Simulation summary

Within HSE06, In on As's site near the interface of Al2O3 on In-terminated InAs(001) (5.1 Å into the InAs from interface 1, the upper cation-terminated (001) face of InAs against Al2O3, at a site bonded to 4 In) (remark: one site in one model; one charge is only metastable; this method missed its lab check) is found to have an optical (vertical) defect level for charge -1 → -2, referenced to the valence band edge of InAs of 1.16 eV, a Franck-Condon relaxation energy in charge state -2 after the vertical transition from -1 of 0.27 eV, an optical (vertical) defect level for charge -2 → -1, referenced to the valence band edge of InAs of 0.67 eV, a Franck-Condon relaxation energy in charge state -1 after the vertical transition from -2 of 0.23 eV and a 1D configuration coordinate offset ΔQ, charge states -1/-2 of 3.6 amu^½ Å.